DFT results

Hf0.5Zr0.5O2 (polar orthorhombic, Pca2_1) co-doped with Y on 12.5% and Ge on 6.25% of cation sites, with charge-compensating vacancies on 3.12% of the O sublattice, σ = 0, Hf13Zr13Y4Ge2O62 SQS (one configuration), monodomain, direction 1 = longest axis, direction 3 = +P defined from the fluorite structure
functional: HSE06
remark: not checked against measurements
piezoelectric strain constant d31: -2.7 pm/V
piezoelectric strain constant d32: -1.2 pm/V
piezoelectric strain constant d15: 0.1 pm/V
piezoelectric strain constant d24: 10.8 pm/V

polar orthorhombic (Pca21) Hf0.25Zr0.75O2 with Gd on 12.5% of the cation sites and compensating vacancies on 3.12% of the O sites, stress-free, one quasi-random Zr21Hf7Gd4O62 cell, single domain, axis 1 the long one and 3 along the polarization as counted from fluorite
functional: PBEsol
remark: not checked against measurements; the polar phase is strongly distorted; a more distorted form of the stress-free polar phase is lower; uncertain, as one strain is very soft; linear only in small strains
piezoelectric strain constant d31: -3.2 pm/V
piezoelectric strain constant d32: -2.5 pm/V
piezoelectric strain constant d15: -2.3 pm/V
piezoelectric strain constant d24: 17.1 pm/V

wurtzite AlN co-doped with Ca (25% of cation sites) and Si (25% of cation sites), zero stress, one Al24Ca12Si12N48 special quasirandom structure (SQS), single-domain
functional: LDA
remark: the same calculation in r2SCAN+rVV10 missed its lab check
piezoelectric strain constant d31: -3.9 pm/V
piezoelectric strain constant d15: -2.6 pm/V

polar orthorhombic (Pca21) ZrO2 with Al on 6.25% of the cation sites and compensating vacancies on 1.56% of the O sites, stress-free, one quasi-random Zr30Al2O63 cell, single domain, axis 1 the long one and 3 along the polarization as counted from fluorite
functional: r²SCAN
remark: not checked against measurements
piezoelectric strain constant d31: -2.4 pm/V
piezoelectric strain constant d32: -4.1 pm/V
piezoelectric strain constant d15: -3.1 pm/V
piezoelectric strain constant d24: 15.8 pm/V

polar Pca2₁ HfO2 containing Sr on 9.38% of cation sites together with compensating O-site vacancies on 4.69% of O sites, σ = 0, Hf29Sr3O61 SQS (one configuration), monodomain, direction 1 = longest axis, direction 3 = +P defined from the fluorite structure
functional: HSE06
remark: not checked against measurements; the polar phase is strongly distorted; uncertain, as one strain is very soft
piezoelectric strain constant d31: 160.1 pm/V
piezoelectric strain constant d32: 200.5 pm/V
piezoelectric strain constant d15: 580.8 pm/V
piezoelectric strain constant d24: 933.3 pm/V

Pca2₁ ZrO2 with Si on 12.5% of cation sites, the dopants filling neighbouring cation planes one after another along a, 0 GPa, relaxed Zr28Si4O64 supercell, single domain, 1-axis on the long axis, 3-axis on the polarization vector as defined from cubic fluorite
functional: PBEsol
remark: not checked against measurements
piezoelectric strain constant d31: 1.6 pm/V
piezoelectric strain constant d32: -3.8 pm/V
piezoelectric strain constant d15: 0.0 pm/V
piezoelectric strain constant d24: 14.2 pm/V

layer-doped Pca21 ZrO2 (Y cation fraction 12.5%, adjacent cation planes parallel to the ab plane filled in succession, charge compensated by vacancies on 3.12% of the O sublattice), 0 GPa, relaxed Zr28Y4O62 supercell, single domain, 1-axis on the long axis, 3-axis on the polarization vector as defined from cubic fluorite
functional: HSE06
remark: not checked against measurements; the polar phase is strongly distorted
piezoelectric strain constant d31: 1.7 pm/V
piezoelectric strain constant d32: -3.5 pm/V
piezoelectric strain constant d15: 1.2 pm/V
piezoelectric strain constant d24: 13.7 pm/V

polar orthorhombic (Pca21) Hf0.5Zr0.5O2 with La on 18.8% of the cation sites and compensating vacancies on 4.69% of the O sites, stress-free, one quasi-random Hf13Zr13La6O61 cell, single domain, axis 1 the long one and 3 along the polarization as counted from fluorite
functional: LDA
remark: not checked against measurements
piezoelectric strain constant d31: 0.6 pm/V
piezoelectric strain constant d32: -0.7 pm/V
piezoelectric strain constant d15: 2.7 pm/V
piezoelectric strain constant d24: 11.5 pm/V

polar orthorhombic (Pca21) Hf0.5Zr0.5O2 with Te on 12.5% of the cation sites, stress-free, one quasi-random Hf14Zr14Te4O64 cell, single domain, axis 1 the long one and 3 along the polarization as counted from fluorite
functional: r²SCAN+rVV10
remark: not checked against measurements
piezoelectric strain constant d31: -3.5 pm/V
piezoelectric strain constant d32: -1.3 pm/V
piezoelectric strain constant d15: -4.4 pm/V
piezoelectric strain constant d24: 7.5 pm/V

ZrO2 (polar orthorhombic, Pca2_1) co-doped with Gd on 6.25% and Ge on 3.12% of cation sites, with charge-compensating vacancies on 1.56% of the O sublattice, σ = 0, Zr29Gd2GeO63 SQS (one configuration), monodomain, direction 1 = longest axis, direction 3 = +P defined from the fluorite structure
functional: r²SCAN+rVV10
remark: not checked against measurements
piezoelectric strain constant d31: -0.3 pm/V
piezoelectric strain constant d32: -3.6 pm/V
piezoelectric strain constant d15: 2.9 pm/V
piezoelectric strain constant d24: 13.9 pm/V

wurtzite-structure ZnO with 50% of its cation sites occupied by Be, zero stress, one Zn24Be24O48 special quasirandom structure (SQS), single-domain
functional: PBEsol
remark: the same calculation in r2SCAN+rVV10 missed its lab check
piezoelectric strain constant d31: -2.6 pm/V
piezoelectric strain constant d15: -4.7 pm/V

polar orthorhombic (Pca21) Hf0.5Zr0.5O2 with Al on 12.5% of the cation sites, Si on 6.25% of the cation sites and compensating vacancies on 3.12% of the O sites, stress-free, one quasi-random Hf13Zr13Al4Si2O62 cell, single domain, axis 1 the long one and 3 along the polarization as counted from fluorite
functional: r²SCAN
remark: not checked against measurements; the polar phase is strongly distorted; uncertain, as one strain is very soft
piezoelectric strain constant d31: -8.3 pm/V
piezoelectric strain constant d32: 0.4 pm/V
piezoelectric strain constant d15: -44.5 pm/V
piezoelectric strain constant d24: 27.5 pm/V

polar Pca2₁ ZrO2 containing Yb on 18.8% of cation sites together with compensating O-site vacancies on 4.69% of O sites, σ = 0, Zr26Yb6O61 SQS (one configuration), monodomain, direction 1 = longest axis, direction 3 = +P defined from the fluorite structure
functional: PBEsol
remark: not checked against measurements; the polar phase is strongly distorted
piezoelectric strain constant d31: 4.1 pm/V
piezoelectric strain constant d32: -3.6 pm/V
piezoelectric strain constant d15: 3.8 pm/V
piezoelectric strain constant d24: 9.9 pm/V

wurtzite GaN co-doped with Li (12.5% of cation sites) and Ta (12.5% of cation sites), zero stress, one Ga36Li6Ta6N48 special quasirandom structure (SQS), single-domain
functional: r²SCAN
remark: the same calculation in r2SCAN+rVV10 missed its lab check
piezoelectric strain constant d31: -1.0 pm/V
piezoelectric strain constant d15: -2.2 pm/V

polar orthorhombic (Pca21) Hf0.5Zr0.5O2 with In on 12.5% of the cation sites and compensating vacancies on 3.12% of the O sites, stress-free, one quasi-random Hf14Zr14In4O62 cell, single domain, axis 1 the long one and 3 along the polarization as counted from fluorite
functional: PBEsol
remark: not checked against measurements
piezoelectric strain constant d31: 0.7 pm/V
piezoelectric strain constant d32: -3.7 pm/V
piezoelectric strain constant d15: 1.2 pm/V
piezoelectric strain constant d24: 10.7 pm/V

ZrO2 (polar orthorhombic, Pca2_1) co-doped with Gd on 12.5% and Si on 6.25% of cation sites, with charge-compensating vacancies on 3.12% of the O sublattice, σ = 0, Zr26Gd4Si2O62 SQS (one configuration), monodomain, direction 1 = longest axis, direction 3 = +P defined from the fluorite structure
functional: PBEsol
remark: not checked against measurements; the polar phase is strongly distorted
piezoelectric strain constant d31: 10.0 pm/V
piezoelectric strain constant d32: -3.6 pm/V
piezoelectric strain constant d15: 3.1 pm/V
piezoelectric strain constant d24: 19.5 pm/V

ZrO2 (polar orthorhombic, Pca2_1) co-doped with Gd on 12.5% and Ge on 6.25% of cation sites, with charge-compensating vacancies on 3.12% of the O sublattice, σ = 0, Zr26Gd4Ge2O62 SQS (one configuration), monodomain, direction 1 = longest axis, direction 3 = +P defined from the fluorite structure
functional: r²SCAN
remark: not checked against measurements; the polar phase is strongly distorted
piezoelectric strain constant d31: 5.7 pm/V
piezoelectric strain constant d32: -2.7 pm/V
piezoelectric strain constant d15: 1.9 pm/V
piezoelectric strain constant d24: 15.0 pm/V

wurtzite-structure GaN with 4.17% of its cation sites occupied by Sb, zero stress, one Ga46Sb2N48 special quasirandom structure (SQS), single-domain
functional: r²SCAN+rVV10
remark: this method missed its lab check
piezoelectric strain constant d31: -1.0 pm/V
piezoelectric strain constant d15: -2.9 pm/V

wurtzite GaN co-doped with Li (12.5% of cation sites) and Ti (25% of cation sites), zero stress, one Ga30Ti12Li6N48 special quasirandom structure (SQS), single-domain
functional: r²SCAN+rVV10
remark: this method missed its lab check
piezoelectric strain constant d31: -3.2 pm/V
piezoelectric strain constant d15: -1.9 pm/V

polar orthorhombic (Pca21) ZrO2 with Gd on 6.25% of the cation sites, Si on 3.12% of the cation sites and compensating vacancies on 1.56% of the O sites, stress-free, one quasi-random Zr29Gd2SiO63 cell, single domain, axis 1 the long one and 3 along the polarization as counted from fluorite
functional: r²SCAN
remark: not checked against measurements
piezoelectric strain constant d31: -0.2 pm/V
piezoelectric strain constant d32: -2.7 pm/V
piezoelectric strain constant d15: 3.0 pm/V
piezoelectric strain constant d24: 15.2 pm/V

polar Pca2₁ ZrO2 containing Yb on 12.5% of cation sites together with compensating O-site vacancies on 3.12% of O sites, σ = 0, Zr28Yb4O62 SQS (one configuration), monodomain, direction 1 = longest axis, direction 3 = +P defined from the fluorite structure
functional: HSE06
remark: not checked against measurements; the polar phase is strongly distorted; uncertain, as one strain is very soft
piezoelectric strain constant d31: 0.2 pm/V
piezoelectric strain constant d32: -3.3 pm/V
piezoelectric strain constant d15: -2.0 pm/V
piezoelectric strain constant d24: 17.9 pm/V

polar orthorhombic (Pca21) ZrO2 with Sr on 6.25% of the cation sites and compensating vacancies on 3.12% of the O sites, with the dopants filling adjacent cation planes in turn, normal to the polar phase's c axis, stress-free, Zr30Sr2O62 cell, single domain, axis 1 the long one and 3 along the polarization as counted from fluorite
functional: PBEsol
remark: not checked against measurements
piezoelectric strain constant d31: 1.9 pm/V
piezoelectric strain constant d32: -7.6 pm/V
piezoelectric strain constant d15: -1.1 pm/V
piezoelectric strain constant d24: 10.2 pm/V

polar Pca2₁ Hf0.5Zr0.5O2 containing La on 12.5% of cation sites together with compensating O-site vacancies on 3.12% of O sites, σ = 0, Hf14Zr14La4O62 SQS (one configuration), monodomain, direction 1 = longest axis, direction 3 = +P defined from the fluorite structure
functional: PBEsol
remark: not checked against measurements
piezoelectric strain constant d31: -1.9 pm/V
piezoelectric strain constant d32: -4.4 pm/V
piezoelectric strain constant d15: 0.9 pm/V
piezoelectric strain constant d24: 8.2 pm/V